MS-PBEl run on Au2 Ga1 Mg3 Y3 (space group P-62m) (remark: doubtful: it includes the strain energy of another functional's geometry) finished: formation energy per atom = -0.67 eV/atom
rVV10 run on Mo1 Te2 (space group P-6m2), sheet, 1-layer-thick film finished: ionization potential (IP) = 5.01 eV [lab value: Mo1 Te2 (P63/mmc): ionisation energy = 4.9 eV ((0001) face, photoemission)]
PET-OMat-S (machine-learned potential) run on As2 Au5 Ba2 Sb1 (space group P-4m2) finished: G_VRH = 11.14 GPa, isotropic Young's modulus in the Voigt–Reuss–Hill (VRH) scheme = 31.43 GPa, elastic stiffness c11 = 86.67 GPa, elastic stiffness c12 = 40.43 GPa, elastic stiffness c13 = 49.28 GPa, elastic stiffness c33 = 75.20 GPa
PBEsol run on Co2 Ni5 Pd2, (100) film, ~10 Å thick, indexed on the ordered crystal's axes, outermost Co replaced by Fe finished: magnetic moment = 1.00 Bohr magnetons per atom
r2SCAN+D4 run on Zn3N2 (space group Ia-3) (remark: doubtful: it includes the strain energy of another functional's geometry) finished: formation energy per atom = -0.07 eV/atom [lab value: formation enthalpy = -22.2 kJ/mol, or -0.046 eV/atom (cubic D5_3 type, 298 K)]
PET-MAD-S 1.6 (machine-learned potential) run on AgTeCl2F4 (space group I4/mmm) finished: bulk modulus B = 42 GPa
r²SCAN run on Co7 Ti1 (space group Fm-3m) (remark: doubtful) finished: density of states within about 0.4 eV of the Fermi energy = 0.640 states/eV per atom, spin polarization near EF = -59.79 %, maximum site-projected spin moment = 2.022 Bohr magnetons
r²SCAN run on Co2 Rh3 Ru1 (space group P3m1), (11-20) slab, 6.6 Å thick layer finished: work function Φ = 4.44 eV
HSE06 run on Rh1 Ti2 (space group Cmcm), (001) slab, 4.3 Å thick layer finished: work function Φ = 4.15 eV
HISS run on F1 Ga1 S1 (space group P3m1), sheet, 2-layer slab (remark: doubtful) finished: ionization potential (IP) = 4.56 eV
TASK run on 6R-TaSe2 (space group R3m), Hf substituting for Ta (site 2 of 2), 25% Hf finished: density of states within about 0.4 eV of the Fermi energy = 0.464 states/eV per atom
HSE06 run on P4N6O (space group Pnnm), (010) surface, 6.9 Å film finished: ionization potential (IP) = 7.44 eV
r2SCAN+D3(BJ) run on SnGeBi4Te8 (space group Cm), sheet, 1 layer finished: formation energy per atom = -0.17 eV/atom
r²SCAN run on six-layer hexagonal BaRuO3, Sn substituting for Ru (site 2 of 2), site fraction 1/6 finished: a-axis lattice constant = 5.752 Å, c-axis length = 14.12 Å, average distance from the dopant site to its 6 nearest neighbors = 2.055 Å, atomic volume change ΔΩ/Ω0 = 2.150 %
optB88-vdW run on N1 Te1 Ti3 (space group Cmcm), W substituting for Ti (site 2 of 2), site fraction 1/18 finished: density of states within about 0.4 eV of the Fermi energy = 0.680 states/eV per atom
r²SCAN run on gray antimony (Sb), Ti substitutional, site fraction 1/32 finished: substitution energy E_sub = 0.90 eV
BLYP run on wolframite InNbO4, Ge substituting for Nb, site fraction 1/4 finished: calculated max. energy gap near EF = 2.921 eV, calculated energy of the lowest unoccupied state relative to the highest occupied state = 0.000 eV
PET-OMat-S (machine-learned potential) run on Cr1 W1 (space group Imma) finished: mean atomic volume = 14.0 A^3/atom
r²SCAN run on Cd1 O3 Zn2 (space group Cmc21), (100) slab, 10.1 Å thick layer finished: ionization potential (IP) = 6.51 eV
r2SCAN-L run on Al12 W1 (space group Im-3), Ti substituting for Al, 8.33% Ti doping finished: density of states within about 0.4 eV of the Fermi energy = 0.487 states/eV per atom
HSE06 run on Hf1 N4 Sc3 (space group Cmmm) finished: calculated band gap Eg = 0.00 eV
r²SCAN run on BaAg5Zn2 (space group Immm), (010) surface, 3.8 Å film finished: avg. NN distance rNN = 2.726 Å, film thickness t from the outermost nuclear positions = 2.695 Å, shortest nearest-neighbor distance = 2.548 Å
SOGGA11 run on Ca1 N6 (space group Fddd) finished: calculated max. energy gap near EF = 4.022 eV, calculated energy of the lowest unoccupied state relative to the highest occupied state = 4.022 eV
PET-OMat-S (machine-learned potential) run on Al1 In1 P1 Sb1 (space group P3m1) finished: bulk modulus B = 48 GPa